Calculated properties

compound, space group, method, average Ge nearest-neighbor distance [Å]
Ge2ZrF8, C2/m, rev-vdW-DF2, 1.897